First-principles data

We ran BLYP on an indium dopant on a tin site in orthorhombic SnSeO4 (space group Pnma, No. 62) (substituted fraction x = 1/4) and found that its net spin moment of the cell is 0.995 μB and its largest spin moment on one atom is 0.558 μB.

When a sheet of HfSnS4 (space group C2/m) (3 layers) is calculated with PBE+D3(BJ), the cleavage energy is 0.36 J/m2.

When the neutral germanium vacancy (site 3 of 3) in trigonal Si2CGe (space group P3m1, No. 156) (36-atom supercell) is calculated with PBE, the mean outward shift of the defect site's first shell of neighbours is -0.539 Å and the largest shift of a host atom is 0.605 Å.

When neutral antisite bromine on the sodium sublattice in tetragonal NaBiF2Br2 (space group P4mm, No. 99) (+2% biaxial strain in the (001) plane, 24-atom supercell) is calculated with PBE, the net spin moment of the cell is 2 μB and the largest spin moment on one atom is 0.707 μB.